Computed values

With r²SCAN, we obtain for the F–vacancy complex (FN–VGa) in hexagonal GaN (M_tot = 2 μ_B at q = +1, M_tot = 1 μ_B at q = 0) (remark: the spin is unsure; such values missed their lab check) a PL FWHM (0 K, electron capture, initial charge +1) of 0.31 eV.